crystal  case  theory  remark  (+2/0) charge transition level above the VBM of β-Ga2O3 [eV]
missing O atom near the interface of noncrystalline Al2O3 with the β-Ga2O3(-201) surface  5.0 Å deep in the a-Al2O3 layer measured from interface 1, bonded to 3 Al  HISS  one site in one model; a lower structure may be missing; the same calculation in HSE06 missed its lab check  5.27